Calculated properties

| Crystal | Case | Method | Remark | XPS chemical shift of Zn 2p3/2 from the substrate component [eV] | ΔBE_initial(Zn 2p3/2) vs. substrate peak [eV] |
|---|---|---|---|---|---|
| ZnO(0001) (wurtzite, hydroxylated, 5.6 bridging OH/nm²) | surface Zn atom (bonded to 4 O, and to Cl of the adsorbate; 1.2 Å below the adsorbate-free surface's top heavy atom) beside reacted TaCl5 (split into Cl4Ta (on O and Zn) and Cl (on Zn)), coverage 0.92 per nm² | r2SCAN ΔSCF on r2SCAN+rVV10 geometries | its lab check passed, but had no case like this; the slab has an unscreened polarization field; the slab's own field lowers the top's lines by roughly 0.2 eV against the substrate's; other products may be lower | 0.29 | 0.02 |